Calculated properties

bare tetragonal SrTiO3(001), SrO-ended, ordered monolayer of the amine C8H19N (R-NH2 → RNH2*, R = octyl) by r²SCAN+rVV10 on rev-vdW-DF2 geometries (remark: not checked against measurements; a small difference, which magnifies errors) → differential reaction energy per molecule from 3.30 to 4.95 molecules/nm² (negative = favorable) -1.4 eV
bare anatase TiO2(101), ordered monolayer of the phosphonic acid C11H26NO3P (R-PO(OH)2 → RPO3H* + H*, R = 11-aminoundecyl, H* on a surface anion) by rev-vdW-DF2 (remark: not checked against measurements; a small difference, which magnifies errors; at one density or more, protons moved, so the layer isn't quite the equation's product) → differential reaction energy per molecule from 3.45 to 5.17 molecules/nm² (negative = favorable) -2.4 eV